Q: What does DFT-PBEsol give for Ta6O in C2/m (P = 15 GPa) (remark: without LO-TO splitting)?
A: The highest zone-center phonon frequency is 710 cm-1.

Task: estimate the DFT-PBEsol result for Sn2AuZr in P4/mmm (remark: without LO-TO splitting).
Answer: highest zone-center phonon frequency 189 cm-1

Q: What does DFT (r2SCAN) give for InGa3PAs3 in R3m (remark: without LO-TO splitting)?
A: The highest zone-center phonon frequency is 335 cm-1.

Q: What does DFT-PBEsol give for TaGa2AsO8 in Cmmm (-3.6% (010) biaxial strain, out-of-plane dimension fixed) (remark: without LO-TO splitting)?
A: The highest zone-center phonon frequency is 992 cm-1.